DFT results

[HISS] o-hafnium(IV) oxide in Pca2₁, No. 29, vacant Hf site, μ_tot(q = -2) = 0 μB, μ_tot(q = -3) = 1 μB, q = -3 in a metastable atomic configuration (remark: a lower electronic state was found; one charge is never the lowest (negative U); such values missed their lab check): reorganisation energy λ for q = -2, starting at the q = -3 equilibrium geometry = 3.60 eV